Simulation summary

a-HfO2 with a surface OH coverage of 6.7 per nm², reaction O-H* + Hf(MeCp)2Me2 → O-Hf(MeCp)Me2* + MeCpH (Hf(MeCp)2Me2 = dimethylbis(methylcyclopentadienyl)hafnium) at a full inhibitor layer of acetylacetone (enol) (bound by Hacac + OH* → C5H7O2* + H2O; 3.3 per nm²), in-plane cell area 1.19 nm², pressure of the gas 10 Pa; transition-state theory on rev-vdW-DF2//r2SCAN+rVV10 (remark: not checked against measurements; from a constrained structure, not a true saddle; one patch of a glass that a learned potential made; with estimated vibrations); log10 of the first-order rate constant for reaction of the adsorbed species, in s⁻¹, at 250 °C -34.7
a-MoO3 with 4.1 OH/nm² (Mo native oxide model), tricarbonyl(trimethylenemethane)ruthenium adsorbed on a full inhibitor layer of butylphosphonic acid (bound by BuPO3H2 + OH* → PC4H10O3* + H2O; 3.4 per nm²), less one molecule per cell,, cell footprint 1.46 nm²; transition-state theory on optB88-vdW//r2SCAN+rVV10 (remark: not checked against measurements; a structure isn't fully relaxed; one patch of a glass that a learned potential made; the reference layer relaxed to a lower form; with estimated vibrations); kB T² d ln k_des/dT for molecular desorption at 250 °C 0.76 eV; base-10 logarithm of the rate constant for desorption of the intact molecule in s⁻¹ at 150 °C 8.4; base-10 logarithm of the rate constant for desorption of the intact molecule in s⁻¹ at 250 °C 10.2; base-10 logarithm of the rate constant for desorption of the intact molecule in s⁻¹ at 350 °C 11.4
Cu(111) (clean surface), RuO4 adsorbed on a full inhibitor layer of butyltrihydroxysilane (bound by Si(nBu)(OH)3 → SiC4H11O3* + ½ H2; 5.4 per nm²), in-plane cell area 1.48 nm², pressure of the gas 10 Pa; transition-state theory on optB88-vdW//r2SCAN+rVV10 (remark: not checked against measurements; the reference layer relaxed to a lower form; with estimated vibrations); common logarithm of the fraction of sites occupied by the intact molecule at equilibrium at 250 °C, disregarding reactions -7.4
W(110) (clean surface), reaction SiH3(NSi2H6) → SiH2(NSi2H6)* + H* at a full inhibitor layer of aniline (bound by aniline → C6H6N* + ½ H2; 2.7 per nm²), less one molecule per cell,, cell footprint 1.48 nm²; optB88-vdW//r2SCAN+rVV10 (remark: not checked against measurements; from a constrained structure, not a true saddle); ΔE‡ relative to the separated reactants -3.28 eV; ETS(inhibited) − ETS(uninhibited), each at its best site 2.08 eV
(111)-oriented TiN terminated by a full monolayer of fluorine instead of the next plane of nitrogen, reaction F* + MoCl5 → Cl* + MoFCl4, cell footprint 0.93 nm²; optB88-vdW//r2SCAN+rVV10 (remark: r2SCAN+rVV10 missed its lab check on barriers; an approximate top, which may be no true saddle); activation energy Ea referenced to the adsorbed state 1.13 eV; ΔE‡ relative to the separated reactants 0.37 eV
amorphous Si3N4 with 4.3 NH2 and 4.3 NH per nm², reaction N-H* + Mn(EtCp)2 → N-Mn(EtCp)* + EtCpH (Mn(EtCp)2 = bis(ethylcyclopentadienyl)manganese), 1.16 nm² cell; ωB97M-V//r2SCAN+rVV10 (remark: not checked against measurements; its edge-sharing tetrahedra may be unusually reactive; one patch of a glass that a learned potential made; the slab has a lower form); product desorption energy 0.87 eV
bare Ru(0001), inhibitor layer of imidazole (bound by imidazole → C3H3N2* + ½ H2), 1.57 nm² cell; RPBE//r2SCAN+rVV10 (remark: r2SCAN+rVV10 missed its lab check on layers' densities and losses; this form may be reached only by further steps); reaction energy per additional molecule on increasing the coverage from 0 to 0.6 nm⁻² -0.11 eV
amorphous SiO2 with 4.1 OH per nm², reaction O-H* + Ru(EtCp)2 → O-Ru(EtCp)* + EtCpH (Ru(EtCp)2 = bis(ethylcyclopentadienyl)ruthenium) at a full inhibitor layer of benzotriazole (bound by benzotriazole + OH* → C6H4N3* + H2O; 2.1 per nm²), 1.45 nm² cell, gas at 10 Pa; transition-state theory on ωB97M-V//r2SCAN+rVV10 (remark: not checked against measurements; one patch of a glass that a learned potential made; the separated products may be too high; the slab has a lower form; with estimated vibrations); log10 k_des (k_des in s⁻¹) for the gaseous product at 250 °C 10.2
clean, unfunctionalized surface of amorphous Al2O3, reaction Ru(tmm)(CO)3 → Ru(tmm)(CO)2* + CO (Ru(tmm)(CO)3 = tricarbonyl(trimethylenemethane)ruthenium) at a full inhibitor layer of aniline (bound by aniline → C6H6N* + H*; 2.7 per nm²), less one molecule per cell,, cell footprint 1.11 nm²; r2SCAN+rVV10 (remark: not checked against measurements; one patch of a glass that a learned potential made); reaction energy to the adsorbed products, relative to the separated reactants 0.92 eV; overall energy change of reaction from isolated reactants to isolated products 0.68 eV
wurtzite CoO(0001) with 5.7 bridging OH per nm² (a model of cobalt's native oxide), carrying the product of MoOF4 → MoOF3* + F*, reaction MoOF3* + H2 → MoHF3(OH)*, cell footprint 1.40 nm²; rev-vdW-DF2//r2SCAN+rVV10 (remark: not checked against measurements; the precursor's own reaction is doubtful; this method nearly closes the oxide's gap); activation energy Ea referenced to the adsorbed state 1.60 eV; ΔE‡ relative to the separated reactants 1.51 eV; reaction energy to the adsorbed products, relative to the separated reactants 0.91 eV